{"formula": "Al3Au4", "sg": "I4/mmm", "xc": "EAM (force field)", "remark": "doubtful: it relaxed to a cell whose proportions differ from the given one's by over 8%; without LO-TO splitting", "highest-frequency Γ mode without LO–TO splitting [1/cm]": 217}
{"formula": "SnWS4", "sg": "Cm", "xc": "rVV10", "remark": "without LO-TO splitting", "highest-frequency Γ mode without LO–TO splitting [1/cm]": 371}
{"formula": "PdCo4", "sg": "P-3m1", "xc": "PET-OMat-S (machine-learned potential)", "remark": "without LO-TO splitting", "highest-frequency Γ mode without LO–TO splitting [1/cm]": 289}
{"formula": "Ru2Mg2P", "sg": "P4/mbm", "xc": "PET-OMAD-S (machine-learned potential)", "remark": "without LO-TO splitting", "highest-frequency Γ mode without LO–TO splitting [1/cm]": 448}
{"formula": "FeNbSe2", "sg": "P2_1/c", "xc": "rVV10", "remark": "without LO-TO splitting", "highest-frequency Γ mode without LO–TO splitting [1/cm]": 281}
{"formula": "Pt5Co3Fe2", "sg": "P4/mmm", "xc": "DFT-PBEsol", "remark": "without LO-TO splitting", "highest-frequency Γ mode without LO–TO splitting [1/cm]": 268}
{"formula": "NiPt2Ge4", "sg": "R-3m", "xc": "DFT-PBEsol", "remark": "without LO-TO splitting", "highest-frequency Γ mode without LO–TO splitting [1/cm]": 280}
{"formula": "SnSi8C", "sg": "R3m", "xc": "DFT-PBEsol", "remark": "without LO-TO splitting", "highest-frequency Γ mode without LO–TO splitting [1/cm]": 719}
{"formula": "SrMg2Rh", "sg": "R3m", "xc": "DFT-PBEsol", "remark": "without LO-TO splitting", "highest-frequency Γ mode without LO–TO splitting [1/cm]": 319}
{"formula": "Sn2CdS3", "sg": "Imm2", "xc": "DFT (LDA)", "remark": "doubtful; without LO-TO splitting", "highest-frequency Γ mode without LO–TO splitting [1/cm]": 263}
{"formula": "V5Co8", "sg": "R-3m", "xc": "PET-OMat-S (machine-learned potential)", "remark": "without LO-TO splitting", "highest-frequency Γ mode without LO–TO splitting [1/cm]": 414}
{"formula": "Pt3CoFe2", "sg": "P2/m", "xc": "EAM (force field)", "remark": "without LO-TO splitting", "highest-frequency Γ mode without LO–TO splitting [1/cm]": 239}
{"formula": "Hg2Cd3SeTe4", "sg": "Imm2", "xc": "Stillinger-Weber (force field)", "remark": "without LO-TO splitting", "highest-frequency Γ mode without LO–TO splitting [1/cm]": 225}
{"formula": "CoMn3", "sg": "Fm-3m", "xc": "MEAM (force field)", "remark": "without LO-TO splitting", "highest-frequency Γ mode without LO–TO splitting [1/cm]": 206}
{"formula": "Ge3Te4", "sg": "R-3m", "xc": "DFT (LDA)", "remark": "without LO-TO splitting", "highest-frequency Γ mode without LO–TO splitting [1/cm]": 202}
{"formula": "BaTeSe", "sg": "Imm2", "xc": "PET-MAD-S 1.6 (machine-learned potential)", "remark": "without LO-TO splitting", "highest-frequency Γ mode without LO–TO splitting [1/cm]": 160}
{"formula": "Hf5C4N", "sg": "I4/m", "xc": "DFT-PBEsol", "remark": "without LO-TO splitting", "highest-frequency Γ mode without LO–TO splitting [1/cm]": 637}
{"formula": "YHBrI", "sg": "P-3m1", "xc": "SevenNet-0+D3(BJ) (machine-learned potential)", "remark": "without LO-TO splitting", "highest-frequency Γ mode without LO–TO splitting [1/cm]": 973}
{"formula": "Sr2AgGa", "sg": "P4/mmm", "xc": "PET-OMat-S (machine-learned potential)", "remark": "without LO-TO splitting", "highest-frequency Γ mode without LO–TO splitting [1/cm]": 115}
{"formula": "BZrN2Cl", "sg": "I-4m2", "xc": "PET-MAD-S 1.6 (machine-learned potential)", "remark": "without LO-TO splitting", "highest-frequency Γ mode without LO–TO splitting [1/cm]": 1696}
{"formula": "Pt2MoSiGe2", "sg": "Pmc2_1", "xc": "DFT-PBEsol", "remark": "without LO-TO splitting", "highest-frequency Γ mode without LO–TO splitting [1/cm]": 392}
{"formula": "Y4AgIn", "sg": "P4/mmm", "xc": "DFT-PBEsol", "remark": "without LO-TO splitting", "highest-frequency Γ mode without LO–TO splitting [1/cm]": 144}
{"formula": "GeGaSbSe", "sg": "P3m1", "xc": "PET-OMAD-S+D3(BJ) (machine-learned potential)", "remark": "doubtful: it relaxed to a cell whose proportions differ from the given one's by over 8%; without LO-TO splitting", "highest-frequency Γ mode without LO–TO splitting [1/cm]": 297}
{"formula": "NiVBaAs2", "sg": "I-4m2", "xc": "DFT-PBEsol", "remark": "without LO-TO splitting", "highest-frequency Γ mode without LO–TO splitting [1/cm]": 320}
{"formula": "In2GaPSb2", "sg": "I-4m2", "xc": "PET-MAD-S 1.6 (machine-learned potential)", "remark": "without LO-TO splitting", "highest-frequency Γ mode without LO–TO splitting [1/cm]": 287}
{"formula": "YMnPdSi2", "sg": "I-4m2", "xc": "PET-OMat-S (machine-learned potential)", "remark": "without LO-TO splitting", "highest-frequency Γ mode without LO–TO splitting [1/cm]": 371}
{"formula": "GaTa4GeC2", "sg": "P-6m2", "xc": "SevenNet-l3i5 (machine-learned potential)", "remark": "without LO-TO splitting", "highest-frequency Γ mode without LO–TO splitting [1/cm]": 558}
{"formula": "AgP2F12", "sg": "P-1", "xc": "rVV10", "remark": "without LO-TO splitting", "highest-frequency Γ mode without LO–TO splitting [1/cm]": 850}
{"formula": "ZrTiPd2", "sg": "P4/mmm", "xc": "SevenNet-l3i5 (machine-learned potential)", "remark": "without LO-TO splitting", "highest-frequency Γ mode without LO–TO splitting [1/cm]": 231}
{"formula": "Cd5OS4", "sg": "I-4m2", "xc": "DFT-PBEsol", "remark": "without LO-TO splitting", "highest-frequency Γ mode without LO–TO splitting [1/cm]": 360}
{"formula": "SnKH", "sg": "Ama2", "xc": "PET-OMat-S+D3(BJ) (machine-learned potential)", "remark": "without LO-TO splitting", "highest-frequency Γ mode without LO–TO splitting [1/cm]": 1406}
{"formula": "In2Au3Pd4", "sg": "C2/m", "xc": "DFT-PBEsol", "remark": "without LO-TO splitting", "highest-frequency Γ mode without LO–TO splitting [1/cm]": 180}